{"compound": "monoclinic HfO2", "space_group": "P21/c", "system": "La on Hf's site next to Nb on Hf's site, charge +2, spin 1, about C1 symmetry, nucleus: O with 3 Hf at 2.13 to 2.16 Å, 1 O at 2.36 Å and 1 La at 2.37 Å, 2.36 Å from the atom with the most spin", "method": "HSE", "¹⁷O isotropic hyperfine coupling constant [MHz]": -3.66, "¹⁷O dipolar hyperfine coupling T (A∥ = a_iso + 2T) [MHz]": -5.34, "net unpaired spin inside the atomic Voronoi polyhedron [electrons]": 0.058, "site-projected net spin of s character (PAW sphere) [electrons]": 0.001, "site-projected net spin of p character (PAW sphere) [electrons]": 0.053}
{"compound": "θ-Al2O3", "space_group": "C2/m, #12", "system": "Si at the Al position next to Si at the Al position, charge +1, spin 1/2, on the Al site with 4 O at a mean 1.77 Å and the Al site with 4 O at a mean 1.77 Å, about Cs symmetry, nucleus: O with 2 Si at 1.73 Å and 1 Al at 1.88 Å, 1.73 Å from the atom with the most spin", "method": "r2SCAN on HSE06 geometries", "remark": "this charge is never the stable one; in a test radical the isotropic part was over 25% off the all-electron value", "¹⁷O isotropic hyperfine coupling constant [MHz]": -178, "¹⁷O dipolar hyperfine coupling T (A∥ = a_iso + 2T) [MHz]": -19.0}
{"compound": "monoclinic ZrO2", "space_group": "P21/c, #14", "system": "Mn at the Zr position, charge -1, spin 2, about C1 symmetry, nucleus: O with 3 Zr at 2.07 to 2.13 Å, 2.78 Å from the atom with the most spin", "method": "HSE", "¹⁷O isotropic hyperfine coupling constant [MHz]": -1.80, "¹⁷O dipolar hyperfine coupling T (A∥ = a_iso + 2T) [MHz]": -0.89, "¹⁷O quadrupole coupling constant [MHz]": 1.96, "electric field gradient asymmetry parameter": 0.32, "net unpaired spin inside the atomic Voronoi polyhedron [electrons]": 0.012, "site-projected net spin of s character (PAW sphere) [electrons]": 0.001}